| compound | symmetry | system | functional | remark | result |
|---|---|---|---|---|---|
| HfO₂ (hafnium dioxide) | Pca2₁, orthorhombic | nitrogen-for-oxygen substitution (N_O), 3-fold Hf-coordinated O site, mean distance 2.10 Å, total magnetic moment 1 μB for q = 0 and 0 μB for q = -1, metastable configuration for q = -1 | HSE06 + one-dimensional multiphonon theory | from an extrapolated curve; other routes probably dominate; such values missed their lab check badly, and real capture can be far faster | hole capture cross section by direct multiphonon emission at 300 K for the defect in charge state -1 2e-16 cm²; hole capture cross section by direct multiphonon emission at 150 K for the defect in charge state -1 8.2e-17 cm²; hole capture cross section by direct multiphonon emission at 450 K for the defect in charge state -1 5.5e-16 cm²; hole capture coefficient Cp at 300 K by direct multiphonon capture, initial charge state -1 1.3e-09 cm³/s; Ea(σp) near 300 K, q = -1 before capture 0.06 eV |
| c-elemental silicon | - | fluorine–platinum complex (Fᵢ–Pt_Si), N↑ − N↓ equivalent to 1 μB at q = 0 and 0 μB at q = -1, higher-lying local minimum at q = 0 | r²SCAN + one-dimensional multiphonon theory with HSE06 coupling | from an extrapolated curve; other routes probably dominate; such values missed their lab check badly, and real capture can be far faster | hole capture cross section by direct multiphonon emission at 300 K for the defect in charge state -1 4.9e-16 cm² |
| bixbyite indium sesquioxide | Ia3̄, cubic | vacancy–fluorine complex (V_In–F_O), 6-fold O-coordinated In site, mean distance 2.19 Å, total magnetic moment 1 μB for q = -1 and 0 μB for q = -2 | r²SCAN + one-dimensional multiphonon theory with HSE06 coupling | one charge is never the lowest (negative U); the host also self-traps holes; from an extrapolated curve; other routes probably dominate; such values missed their lab check badly, and real capture can be far faster | hole capture cross section by direct multiphonon emission at 300 K for the defect in charge state -2 4.7e-15 cm² |
| alpha-aluminium oxide | R3̄c, rhombohedral | vacancy–fluorine complex (V_O–F_O), N↑ − N↓ equivalent to 0 μB at q = +3 and 1 μB at q = +2, higher-lying local minimum at q = +2 | HISS + one-dimensional multiphonon theory with HSE06 coupling | the pair isn't bound at some charges; from an extrapolated curve; other routes probably dominate; such values missed their lab check badly, and real capture can be far faster | σn (direct multiphonon, 300 K, q = +3) 2e-24 cm² |